Simulation summary

Calculations on the molybdenum sigma-11 (332) grain boundary with LDA (CP2K, unrelaxed, basis: double-ζ polarised, grid ry: 600, mesh ang: 24, reach ang: 12, transmission mesh ang: 130) yield a RA product of 0.892 fΩ m². With r2SCAN (CP2K, on a learned potential's structure, mesh ang: 28, transmission mesh ang: 130), we obtain for a Σ9(114) grain boundary in Mo with S in hole 1 and O in hole 3 and S for its tight atom a RA product of 1.927 fΩ m².